When TiGeO<sub>4</sub> [P2/c, monoclinic] is calculated with HSE06, the net magnetic moment is 0.0 μB/atom.
When CsK2As [Fm-3m] is calculated with HSE06, the computed band gap is 1.7 eV.
When CaGe [Pnma, orthorhombic] is calculated with r²SCAN, the formation energy is -0.7 eV/atom.
We ran r²SCAN on Be5PtTe6 [P-4m2] and found that its computed band gap is 0.8 eV.
When Ba<sub>5</sub>PdHf<sub>4</sub>O<sub>14</sub> [P4/m, tetragonal] is calculated with r2SCAN+rVV10, the shear modulus is 96 GPa and the Young's modulus is 241 GPa.
We ran r²SCAN on La3Ga3Cr2O12 [Ia-3d] and found that its net magnetic moment is 0.0 μB/atom.
We ran r²SCAN on LiGdTi<sub>2</sub>O<sub>6</sub> [Cmc2<sub>1</sub>, orthorhombic] and found that its shear modulus is 70 GPa and its Young's modulus is 181 GPa.
When Al<sub>4</sub>Rh<sub>2</sub>O<sub>9</sub> [P6<sub>3</sub>/mcm, hexagonal] is calculated with HSE06, the computed least direct gap is 4.20 eV, the computed band gap with spin-orbit coupling is 4.13 eV, the density is 5.33 g/cm³ and the energy above competing phases is 47 meV/atom.